Calculated properties

Task: estimate the LAK with a full core hole on r2SCAN geometries result for an O atom (neighbours Zn at 1.94 Å (which has 4 O), Zn at 1.96 Å (4 O), In at 2.00 Å (4 O); 3.72 Å from the defect) at an O vacancy (charge 0; the missing O was bonded to 1 In, 1 Ga and 1 Zn; nearest metals Zn at 1.7 Å, In at 1.7 Å, Ga at 2.8 Å, In at 3.1 Å and Ga at 3.3 Å) in a-InGaZnO4 at a low density of 5.24 g/cm³ (1 eV broadening, energy scale calibrated to ZnO's measured peak) (remark: not checked against measurements; a learned potential made the glass).
Answer: O K-edge peak absorption cross section (single peak) 1.04 Mb